formula & space group & functional & result & measured \\
\hline
tetragonal ThNd$_{9}$ & No. 83 & r2SCAN+rVV10 & D$_{calc}$ 7.37 g/cc; E$_{hull}$ (compound itself excluded from the hull) 26 meV per atom; DOS at the Fermi level 1.31 per eV per atom & - \\
tetragonal AlGaTl$_{2}$Te$_{4}$ & No. 121 & r2SCAN+rVV10 & D$_{calc}$ 6.85 g/cc; E$_{hull}$ (compound itself excluded from the hull) 1 meV per atom; cohesive energy (E$_{coh}$) 3.18 eV/atom & - \\
monoclinic Lu$_{2}$Ca$_{2}$NaAsSe$_{2}$S$_{2}$ & No. 12 & r2SCAN+rVV10 & D$_{calc}$ 5.36 g/cc; E$_{hull}$ (compound itself excluded from the hull) 70 meV per atom; cohesive energy (E$_{coh}$) 4.99 eV/atom & - \\
Ti2MoZn & P4/mmm & r2SCAN & D$_{calc}$ 6.80 g/cc; E$_{hull}$ (compound itself excluded from the hull) -14 meV per atom; cohesive energy (E$_{coh}$) 4.32 eV/atom; DOS at the Fermi level 0.92 per eV per atom & - \\
rhombohedral MoNbTi$_{3}$C$_{5}$ & No. 160 & r2SCAN & D$_{calc}$ 6.28 g/cc; E$_{hull}$ (compound itself excluded from the hull) 58 meV per atom; cohesive energy (E$_{coh}$) 7.15 eV/atom; DOS at the Fermi level 0.29 per eV per atom & - \\
tetragonal Be$_{4}$PtCo$_{3}$ & No. 123 & r2SCAN & D$_{calc}$ 9.06 g/cc; E$_{hull}$ (compound itself excluded from the hull) 39 meV per atom; cohesive energy (E$_{coh}$) 4.71 eV/atom; DOS at the Fermi level 0.37 per eV per atom & - \\
cubic VMg$_{3}$S$_{4}$ & No. 221 & r2SCAN+rVV10 & D$_{calc}$ 3.05 g/cc; E$_{hull}$ (compound itself excluded from the hull) 38 meV per atom; cohesive energy (E$_{coh}$) 4.41 eV/atom & - \\
hexagonal Rb$_{5}$O & No. 174 & optB86b-vdW & D$_{calc}$ 2.10 g/cc; E$_{hull}$ (compound itself excluded from the hull) 3 meV per atom; DOS at the Fermi level 0.50 per eV per atom & - \\
orthorhombic Zn$_{3}$Ni$_{2}$Sc$_{2}$Li$_{3}$Sb$_{5}$ & No. 44 & r2SCAN & D$_{calc}$ 5.83 g/cc; E$_{hull}$ (compound itself excluded from the hull) 42 meV per atom; cohesive energy (E$_{coh}$) 3.23 eV/atom & - \\
orthorhombic palladium disulfide & No. 58 & r2SCAN & D$_{calc}$ 5.31 g/cc; E$_{hull}$ (compound itself excluded from the hull) 87 meV per atom; cohesive energy (E$_{coh}$) 3.59 eV/atom; DOS at the Fermi level 0.48 per eV per atom & PdS2 (Pbca): density 4.75 g/cm³ \\
γ-lithium iron dioxide & No. 141 & r2SCAN+U & D$_{calc}$ 4.40 g/cc; E$_{hull}$ (compound itself excluded from the hull) -60 meV per atom & LiFeO2 (cubic, Fm-3m): density 4.368 g/cm³ (single crystal) \\
tetragonal Pt$_{2}$BaP & No. 141 & r2SCAN+rVV10 & D$_{calc}$ 8.96 g/cc; E$_{hull}$ (compound itself excluded from the hull) 18 meV per atom; cohesive energy (E$_{coh}$) 5.47 eV/atom; DOS at the Fermi level 0.30 per eV per atom & - \\